crystal; space group; theory; result; observed
delafossite CuAlO2; R-3m; r2SCAN; energy offset between the first and second valence bands 0.97 eV; -
IrYbBa2O6; Fm-3m; r2SCAN; "saturation magnetic polarisation Js 0.24 T; spin polarisation P(EF) -100 %"; -
MgSrBaSe3; Pnma; r2SCAN + SOC; "valence-band spin splitting 0.00 meV; linear spin-splitting coefficient for holes 0.00 eV Å; spin splitting ΔCB 0.00 meV; spin-splitting coefficient αCB 0.00 eV Å"; -
C26H10F2N4S2; P-1; r2SCAN+rVV10; "average Bader volume of C 9.6 Å3; average Bader volume of H 6.1 Å3; average Bader volume of N 22.3 Å3; average Bader volume of S 24.7 Å3; average Bader volume of F 13.8 Å3"; -
Al4BaO7; Pnma; r2SCAN; "effective mass of holes in the c direction 6.9 m₀; b-axis hole effective mass 7.3 m₀; hole mass along the a-axis 20 m₀"; -
Ga2Hf5N3; R-3m; r2SCAN; "N 2p electron count per atom (filled states) 4.1; normalized first moment of the occupied N 2p projected density of states about EF -5.78 eV"; -
Ca4Cu2Ga3; C2/m; r2SCAN; "shortest Cu–Ga distance 2.51 Å; shortest Ca–Cu distance 2.89 Å"; -
C12H25Cl3CuN4; R3; r2SCAN+rVV10; "∂Eg/∂p -3.3 meV/GPa; theoretical derivative of the band gap with respect to ln V 0.06 eV; theoretical logarithmic volume derivative of the minimum direct bandgap -0.70 eV; bulk modulus (K) 19.3 GPa"; -
Cu4Ca3Ge4; Immm; r2SCAN; "Re εr at 633 nm wavelength -3.1; imaginary permittivity ε″ at 633 nm 9.3"; -
BiN3O9; P21/c; r2SCAN+rVV10; "Bi-site Vzz 11.0 ×10²¹ V/m²; EFG asymmetry parameter η at the Bi site 0.90; magnitude of the Bi quadrupole coupling constant 112 MHz; highest zero-field quadrupole resonance frequency of the Bi nuclei 17.4 MHz"; -
Mg2ZnNpO6; R3; r2SCAN+U; theoretical E_gap 2.4 eV; -
Ru3Sc3GeP2; P-62m; r2SCAN; "CIE L* 73; a* (CIELAB colour) 4; colour coordinate b* -2; chroma in the CIE L*a*b* colour space 4"; -
AgSrBaGe3; Fmmm; r2SCAN; "CIE L* 72; a* (CIELAB colour) -1; colour coordinate b* -1; chroma in the CIE L*a*b* colour space 2"; -
BaZnBe2F8; C2/m; r2SCAN; "Ba 5p electron count per atom (filled states) 5.9; Ba 5p-band center vs. VBM (occupied states) -9.34 eV; Zn 3d electron count per atom (filled states) 10; Zn 3d-band center vs. VBM (occupied states) -2.29 eV; F 2p electron count per atom (filled states) 5.7; F 2p-band center vs. VBM (occupied states) -2.34 eV"; -
RuMoVNb; F-43m; r2SCAN; "Nb 4d PDOS at EF (states/eV/Nb atom) 0.30; V 3d PDOS at EF (states/eV/V atom) 0.50; Mo 4d PDOS at EF (states/eV/Mo atom) 0.29; Ru 4d PDOS at EF (states/eV/Ru atom) 0.22"; -
wolframite TaInO4; P2/c; r2SCAN; "∂Eg/∂p 29.3 meV/GPa; theoretical derivative of the band gap with respect to ln V -5.55 eV; theoretical logarithmic volume derivative of the minimum direct bandgap -5.27 eV; bulk modulus (K) 190 GPa"; bulk modulus 179 GPa (wolframite)
C2H11N2O4P; P21/c; r2SCAN; r²SCAN bandgap excluding SOC 5.70 eV; -
InO2H; P213; r2SCAN; "rigidity modulus 76.4 GPa; modulus of elasticity in tension 197 GPa; Poisson ratio (ν) 0.29; mass per unit volume 6.44 g/cm^3; bulk modulus (K) 155 GPa; universal elastic anisotropy index 0.01"; InO2H (Pmn21): density 6.25 g/cm³ (X-ray density)
RhSr2H7; C2/c; r2SCAN; theoretical minimum direct band gap 2.95 eV; -
PbTcBr6; C2/m; r2SCAN+rVV10 shifted to the HSE06 gap; "long-wavelength refractive index 2.23; electronic dielectric constant 4.97; index of refraction at 589 nm 2.51; long-wavelength refractive-index anisotropy 0.258; 589 nm birefringence 0.477; absorption threshold for vertical transitions at α = 1 μm⁻¹ 2.37 eV"; -
C12H14N4; P-1; r2SCAN+rVV10; "C44 8.3 GPa; C55 31.0 GPa; C66 8.3 GPa; C14 4.3 GPa; C15 17.2 GPa; C16 4.2 GPa"; -
NiGeO3; Pmma; r2SCAN+U; magnetic moment 0.0 μB/atom; -
Pt4Ce3; R-3; r2SCAN; "ρλ product along the least favorable axis 29.6 ×10⁻¹⁶ Ω m²; degree of spin polarization of the current -36 %"; -
La5AuSi2; I4/mcm; r2SCAN; "La 5d electron count per atom (filled states) 2.2; normalized first moment of the occupied La 5d projected density of states about EF -1.49 eV; La 4f electron count per atom (filled states) 0.1; normalized first moment of the occupied La 4f projected density of states about EF -1.25 eV; Au 5d electron count per atom (filled states) 9.5; normalized first moment of the occupied Au 5d projected density of states about EF -4.66 eV"; -